MACE-MPA-0 (machine-learned potential) predicts that PtSiV (F-43m) (lattice fixed to that of VNiSi) has a B0 of 379 GPa. PET-OMat-S (machine-learned potential) predicts that InN3Y2 (I4/mmm) has a B0 of 147 GPa. SevenNet-l3i5+D3(BJ) (machine-learned potential) predicts that BiLaOTe2 (P4/nmm) has a B0 of 52 GPa. r²SCAN+rVV10 predicts that Ca2ZrTiO6 (P4/mmm) has a B0 of 183 GPa. DFT (PBEsol) predicts that Al5N6Sc (C2/m) has a B0 of 249 GPa. GFN1-xTB (tight binding) gives wurtzite aluminum monophosphide a B0 of 68 GPa. Experiment gives AlP (F-43m) a bulk modulus of 95 GPa. MACE-MPA-0 (machine-learned potential) predicts that AlAsIrPt (Pmn2_1) has a B0 of 160 GPa. PET-OMat-S (machine-learned potential) gives B2CCdGe (Pmn2_1) a B0 of 89 GPa. PET-OMat-S (machine-learned potential) predicts that Fe2Pt2SnSb (R3m) has a B0 of 120 GPa. MACE-MPA-0 (machine-learned potential) predicts that ilmenite-type zinc tin trioxide has a B0 of 151 GPa. PET-OMat-S (machine-learned potential) gives Co2InNi (I4/mmm) a B0 of 150 GPa. MACE-MPA-0 (machine-learned potential) predicts that BaBiMn2Sb (P3m1) has a B0 of 32 GPa. DFT-LDA predicts that ordered InSe0.5S0.5 (P-6m2) has a B0 of 32 GPa. MEAM (force field) gives MnFe3 (P2/m) a B0 of 160 GPa. PET-OMAD-S (machine-learned potential) predicts that Ga6N5P (P3m1) has a B0 of 152 GPa. DFT (PBE) predicts that LuTaO4 (Cmmm) has a B0 of 183 GPa.